Calculated properties

first intermediate on the reaction profile for In-P bond breaking in water with HF as the etchant (InP represented by the InCl2(H2O)-PH2 cluster), 3 further explicit waters, etchant at 1 mol/L, a path on which the metal first binds the new group; at this point: with the bond whole and no new group other than water on the metal | B3LYP-D4/C-PCM | In–P_LG distance (LG: leaving group): 2.674 Å
INT-2 in the H2O2-driven aqueous oxidation of the In-P bond of In(OH)2(H2O)-PH2 representing InP, 4 further explicit waters, etchant at 1 mol/L, multistep oxidation; at this point: with the bond whole and no new group other than water on the metal after the oxidant has split | B3LYP-D4/C-PCM | In–P_LG distance (LG: leaving group): 2.709 Å